the aqueous cleavage of the Si-O bond of Si(CH3)2F-OSiH3 (a cluster model of a low-k organosilicate) by water, 3 further explicit waters, in pure water, associative path by ωB97M-V/SMD//B3LYP-D4 (remark: this method missed its lab check) → electronic energy of the first intermediate relative to the separated reactants (adduct) 41.5 kJ/mol, electronic energy of the second transition state relative to the separated reactants (H transfer) 43.6 kJ/mol, electronic energy of the second intermediate relative to the separated reactants (adduct) 42.1 kJ/mol, electronic energy of the third transition state relative to the separated reactants (Si-O breaks and H transfer) 42.3 kJ/mol